DFT results

* Mg2V2O7 [C2/m, no. 12]: DFT-PBEsol (remark: doubtful) electron effective mass 2.25 m_e